First-principles data

When the band of the O-H stretch of hydrogen-bonded OH bonded to Si (one mode per cell) at the reacting site after the step O-SiMe3* + MoO2Cl2 → O-MoO2Cl* + SiMe3Cl (earlier: SiMe3(NMe2) binds at O-H and loses NMe2 as HNMe2) on α-cristobalite SiO2(101) surface with 4.9 single silanol groups per nm² (computational cell 1.6 nm² in area) is calculated with r2SCAN+rVV10 (remark: such values missed their lab check in r2SCAN+rVV10; the product may have lower forms; rough for a hydrogen-bonded group), the anharmonic wavenumber (Morse estimate) is 3334 cm-1.

When the band of the O-H stretch of weakly hydrogen-bonded OH bonded to two Al (one mode per cell) at the reacting site before the step O-MoCl4* + H2O → O-MoCl3(OH)* + HCl (earlier: MoCl5 binds at O-H and loses Cl as HCl) on hydroxyl-terminated α-Al2O3(0001) (15.3 μ-OH/nm²) (computational cell 1.4 nm² in area) is calculated with r2SCAN+rVV10 (remark: such values missed their lab check in r2SCAN+rVV10; rough for a hydrogen-bonded group), the anharmonic wavenumber (Morse estimate) is 3519 cm-1.